Computed values

r²SCAN+rVV10//rev-vdW-DF2 run on sublimation Al2(CH2SiMe3)4(OiPr)2(s) → Al2(CH2SiMe3)4(OiPr)2(g) (CH2SiMe3 has SMILES C[Si](C)(C)[CH2-]), molecular crystal, space group P-1, Z = 2 in the primitive cell, hypothetical structure based on the In analogue (remark: the same calculation in rev-vdW-DF2 missed its lab check on differences between like compounds) finished: magnitude of the static lattice energy (vibrations neglected) = 155.6 kJ mol⁻¹, estimated sublimation enthalpy ΔH_sub at 298 K (static ΔE_sub − 2RT) = 150.7 kJ mol⁻¹
PBE0-D4//rev-vdW-DF2 run on sublimation Al2(C9H14N2)2(Me)2(s) → Al2(C9H14N2)2(Me)2(g) (C9H14N2 has SMILES CC(C)(C)[N-]Cc1ccc[n-]1), P21/c molecular crystal with 4 formula units in the primitive unit cell (remark: the same calculation in rev-vdW-DF2 missed its lab check on differences between like compounds) finished: magnitude of the static lattice energy (vibrations neglected) = 127.5 kJ mol⁻¹, estimated sublimation enthalpy ΔH_sub at 298 K (static ΔE_sub − 2RT) = 122.5 kJ mol⁻¹, D4 London dispersion contribution to the sublimation energy (no vibrations) = 134.7 kJ mol⁻¹
rev-vdW-DF2 run on solid Cd(C6H12N2)(Me)2 (C6H12N2 has SMILES C1CN2CCN1CC2), orthorhombic molecular crystal, Pnma (No. 62), Z = 4 (remark: this method missed its lab check on differences between like compounds; this functional's sublimation energies depend on the pseudopotentials) finished: magnitude of the static lattice energy (vibrations neglected) = 110.6 kJ mol⁻¹, sublimation enthalpy ΔH_sub at 298 K = 105.4 kJ mol⁻¹, negative of the intermolecular contribution to the lattice energy (−U_inter) = 115.4 kJ mol⁻¹, molecular relaxation energy (gas-phase minimum minus isolated molecule at its crystal geometry) = -4.8 kJ mol⁻¹
r²SCAN+rVV10//rev-vdW-DF2 run on solid Ho(C12H19N2)3 (C12H19N2 has SMILES CC(C)N=C(C#CC1CC1)[N-]C(C)C), molecular crystal, sp. gr. P-1, Z_prim = 2, one ordered configuration of the disordered crystal (remark: the same calculation in rev-vdW-DF2 missed its lab check on differences between like compounds) finished: magnitude of the static lattice energy (vibrations neglected) = 207.9 kJ mol⁻¹, estimated sublimation enthalpy ΔH_sub at 298 K (static ΔE_sub − 2RT) = 202.9 kJ mol⁻¹